amorphous InGaZnO_x (In/Ga/Zn molar ratio 1/3/6), Zn atom (bonded to 4 O; 3.60 Å from the defect) at interstitial H (charge -1; as H on metal; nearest metals Zn at 1.6 Å, Ga at 2.4 Å, Zn at 2.8 Å, Zn at 2.9 Å and Zn at 3.0 Å) by DFT-r2SCAN (remark: such values missed their lab check; a learned potential made the glass; usually not the lowest form at this charge) → quadrupole coupling C_Q of ⁶⁷Zn 21.0 MHz, field-gradient asymmetry η 0.82
InGaZnO4 in the amorphous state, Zn atom (bonded to 4 O; to 5 O without the defect; 2.67 Å from the defect) at an O vacancy (charge +2; the missing O was bonded to 2 In and 1 Zn; nearest metals In at 2.2 Å, Ga at 2.4 Å, Zn at 2.7 Å, Ga at 3.0 Å and In at 3.0 Å) by HSE06 on r2SCAN geometries (remark: such values missed their lab check; a learned potential made the glass) → quadrupole coupling C_Q of ⁶⁷Zn -23.7 MHz
amorphous In-Zn-O with In:Zn = 1:3, Zn atom (bonded to 4 O; to 5 O without the defect; 2.41 Å from the defect) at an O vacancy holding two H (charge +2; as one H on metal and a hydroxyl; the missing O was bonded to 1 In and 3 Zn; nearest metals Zn at 2.0 Å, Zn at 2.3 Å, Zn at 2.4 Å, In at 2.4 Å and Zn at 3.2 Å) by DFT-r2SCAN (remark: such values missed their lab check; a learned potential made the glass) → quadrupole coupling C_Q of ⁶⁷Zn -25.2 MHz, field-gradient asymmetry η 0.88
amorphous InGaZnO_x (In/Ga/Zn molar ratio 1/1/2), Zn atom (bonded to 4 O; 3.91 Å from the defect) at an O vacancy holding one H (charge +1; as H on metal; the missing O was bonded to 1 In, 1 Ga and 2 Zn; nearest metals Zn at 1.6 Å, In at 2.0 Å, Ga at 2.5 Å, Zn at 3.1 Å and Zn at 3.3 Å) by LAK on r2SCAN geometries (remark: such values missed their lab check; a learned potential made the glass; includes a lasting rearrangement of the glass) → quadrupole coupling C_Q of ⁶⁷Zn -12.6 MHz